DFT results

Sc4PtCo2Ga in R-3m by HSE → magnetic moment per atom 0.26 Bohr magnetons per atom
Cr4Zn2CAs in P-3m1 by HSE → magnetic moment per atom 1.81 Bohr magnetons per atom
Mn6CoNi3 in P4mm by GGA-PBEsol (remark: doubtful) → magnetic moment per atom 0.54 Bohr magnetons per atom
Ba4TiRu3O12 in R-3m, pressurized to 2.5 GPa by r²SCAN → magnetic moment per atom 0.20 Bohr magnetons per atom
IrNi2Cu2 in Imm2 by r²SCAN → magnetic moment per atom 0.41 Bohr magnetons per atom
Tl4MnSnF12 in R-3m by r²SCAN → magnetic moment per atom 0.17 Bohr magnetons per atom
MnRh2Ga in Fm-3m, parallel (FM) spin order by r2SCAN-L → magnetic moment per atom 1.07 Bohr magnetons per atom
Mn2Co4AlGe in P4/mmm by PBEsol+SOC → magnetic moment per atom 1.12 Bohr magnetons per atom
neodymium oxide in P-3m1 by r²SCAN (remark: doubtful: the cell isn't fully relaxed) → magnetic moment per atom 1.20 Bohr magnetons per atom
ScMnGe in Pnma by AM05 → magnetic moment per atom 0.00 Bohr magnetons per atom
La2TbAg in Imm2 by GGA-PBEsol (remark: not the ground state) → magnetic moment per atom 1.54 Bohr magnetons per atom
K4Co7O16 in P21 by r2SCAN+rVV10 → magnetic moment per atom 0.41 Bohr magnetons per atom
MnCoNi2 in C2/m by rVV10 → magnetic moment per atom 1.25 Bohr magnetons per atom
Mn2CrSnS6 in R3 by GAM → magnetic moment per atom 1.20 Bohr magnetons per atom
MgCoMn2B in P4/mmm by r²SCAN → magnetic moment per atom 1.59 Bohr magnetons per atom
Ba2Co3P3 in Immm, constrained to the Ba2Pd3P3 lattice by r²SCAN → magnetic moment per atom 0.51 Bohr magnetons per atom
TiCoNi2Ge2 in P4mm by r2SCAN-L → magnetic moment per atom 0.43 Bohr magnetons per atom
BaLaNiAsO6 in Cm by GGA-PBEsol → magnetic moment per atom 0.20 Bohr magnetons per atom
FeCo3Ni in P2_1/m by GGA-PBEsol → magnetic moment per atom 1.60 Bohr magnetons per atom
Ba2MnMoO6 in Fm-3m, at 10 GPa by GGA-PBEsol (remark: doubtful) → magnetic moment per atom 0.11 Bohr magnetons per atom
V2Zr2Se7Te in Pm by HSE06+D3(BJ) → magnetic moment per atom 0.24 Bohr magnetons per atom
MnPt2Sb in Fm-3m by r²SCAN → magnetic moment per atom 1.15 Bohr magnetons per atom
Mg2MnN3 in P-1, ε = -3% along [001], all other strain components zero by GGA-PBEsol → magnetic moment per atom 0.00 Bohr magnetons per atom
Co2PdNi4 in I4mm by AM05 → magnetic moment per atom 0.89 Bohr magnetons per atom
MgLa2CrO6 in R-3, ε_biax = -1.6% in the (0001) plane by r²SCAN → magnetic moment per atom 0.20 Bohr magnetons per atom
Nb2MoIrO8 in Imm2 by GGA-PBEsol → magnetic moment per atom 0.08 Bohr magnetons per atom
LaMnGe in P4/nmm, -1% [001] uniaxial strain by BEEF-vdW → magnetic moment per atom 0.62 Bohr magnetons per atom
Fe5Pt4Pd in Pmmm by GGA-PBEsol → magnetic moment per atom 1.60 Bohr magnetons per atom
V2Pt2S6TeSe in Cm by GGA-PBEsol → magnetic moment per atom 0.17 Bohr magnetons per atom
NdSiO in C2/m by HISS (remark: not the ground state) → magnetic moment per atom 0.00 Bohr magnetons per atom
Fe3GaIn2 in P4/mmm by HSE (remark: doubtful) → magnetic moment per atom 1.27 Bohr magnetons per atom
europium disilicide in I4_1/amd by r²SCAN → magnetic moment per atom 2.30 Bohr magnetons per atom